1. BiSbSeTe2 (space group P2/m, no. 10): PET-OMAD-S+D3(BJ) (machine-learned potential) lowest zone-centre optic mode frequency (negative when imaginary) 47.79 cm-1
2. BaAgNiP2 (space group I-4m2, no. 119): MACE-MPA-0 (machine-learned potential) (remark: doubtful: it relaxed to a cell whose proportions differ from the given one's by over 8%) lowest zone-centre optic mode frequency (negative when imaginary) 55.79 cm-1
3. GaAlAsSb (space group R3m, no. 160): GGA-PBEsol lowest zone-centre optic mode frequency (negative when imaginary) 52.90 cm-1
4. PtPdTe4 (space group P21/c, no. 14): PET-OMAD-S (machine-learned potential) lowest zone-centre optic mode frequency (negative when imaginary) 46.19 cm-1
5. Mg3NP (space group Pnma): GGA-PBE lowest zone-centre optic mode frequency (negative when imaginary) 60.02 cm-1, direction-averaged optical dielectric constant 8.867
6. Al5PAs4 (space group I-4, no. 82): SevenNet-0 (machine-learned potential) lowest zone-centre optic mode frequency (negative when imaginary) 117.1 cm-1
7. ScGeBiTe4 (space group R3m, no. 160): rev-vdW-DF2 lowest zone-centre optic mode frequency (negative when imaginary) 31.95 cm-1
8. InGaS2 (space group R3m): LDA lowest zone-centre optic mode frequency (negative when imaginary) 56.73 cm-1
9. HfTiN2Cl2 (space group P21/m, no. 11): PBE+D3(BJ) lowest zone-centre optic mode frequency (negative when imaginary) 72.05 cm-1
10. MoCoNiCu (space group I-4m2, no. 119): PET-OMat-S (machine-learned potential) lowest zone-centre optic mode frequency (negative when imaginary) 167.3 cm-1
11. In3NPAs (space group Imm2, no. 44): GGA-PBEsol lowest zone-centre optic mode frequency (negative when imaginary) 45.55 cm-1
12. Bi2Te2S (space group R-3m, no. 166), 2D slab, 1L: PBE+D3(BJ) lowest zone-centre optic mode frequency (negative when imaginary) 38.13 cm-1
13. ScGaO3 (space group C2/m, no. 12): GGA-PBE lowest zone-centre optic mode frequency (negative when imaginary) 91.70 cm-1
14. ScTaB2 (space group Pmn21, no. 31): PET-OMat-S (machine-learned potential) lowest zone-centre optic mode frequency (negative when imaginary) 146.3 cm-1
15. Nb2VCN2 (space group I4/mmm, no. 139): GGA-PBEsol lowest zone-centre optic mode frequency (negative when imaginary) 125.0 cm-1
16. HfTaNbC3 (space group I4mm, no. 107): GGA-PBE lowest zone-centre optic mode frequency (negative when imaginary) 139.8 cm-1
17. Pt2GeSi (space group Pmc21, no. 26): PET-OMat-S (machine-learned potential) lowest zone-centre optic mode frequency (negative when imaginary) -33.14 cm-1
18. Ta2AsP (space group Imm2, no. 44): GGA-PBE lowest zone-centre optic mode frequency (negative when imaginary) 126.5 cm-1
19. Al4GeO8 (space group C2/m, no. 12): SevenNet-l3i5 (machine-learned potential) lowest zone-centre optic mode frequency (negative when imaginary) 161.2 cm-1
20. Cd2Zn3Se4Te (space group Imm2, no. 44): GGA-PBE lowest zone-centre optic mode frequency (negative when imaginary) 31.75 cm-1
21. Ga2AlAsSb2 (space group P3m1): SevenNet-l3i5 (machine-learned potential) lowest zone-centre optic mode frequency (negative when imaginary) 42.52 cm-1
22. Ti2NbCN2 (space group Immm): SevenNet-l3i5 (machine-learned potential) lowest zone-centre optic mode frequency (negative when imaginary) 110.7 cm-1
23. Zn2AsBr (space group R3m, no. 160): PET-OMAD-S+D3(BJ) (machine-learned potential) lowest zone-centre optic mode frequency (negative when imaginary) 34.39 cm-1
24. MgZn4SeTe4 (space group Imm2, no. 44): PET-OMat-S (machine-learned potential) lowest zone-centre optic mode frequency (negative when imaginary) 37.25 cm-1